First-principles data

## polar orthorhombic HfO2 (#29), Si-Zr pair (SiHf–ZrHf), charge -1, spin 1/2, about C1 symmetry, nucleus: Hf with 7 O at 2.11 to 2.25 Å, 3.28 Å from the atom with the most spin
PBEsol on HSE06 geometries results
remark: the electron may be partly the host's own
spin density integrated over the atom's Voronoi cell: 0.010 electrons

## 4H-SiC (#186), C-Mg pair (CSi–MgSi), 4H polytype, charge +1, spin 3/2, on the hexagonal site of Si and the quasi-cubic site of Si, about Cs symmetry, nucleus: C with 3 Si at 1.85 to 1.87 Å, with the most spin
r2SCAN on HSE06 geometries results
spin density integrated over the atom's Voronoi cell: 0.726 electrons